crystal; case; method; remark; net atomic charge of phosphorus in the Hirshfeld scheme [e]; lowest Hirshfeld (stockholder) charge at any one chlorine centre [e]; most positive Cl net atomic charge by Hirshfeld partitioning [e]; Hirshfeld charge on the diisopropylamide ligand [e]; P Hirshfeld spin population; minimum Cl atomic spin population (Hirshfeld)
gaseous PCl2(NiPr2)⁺; doublet, cation of: dichloro(diisopropylamino)phosphine; ωB97X-D3(BJ); the ion is at best metastable; 0.39; 0.08; 0.09; 0.44; 0.37; 0.10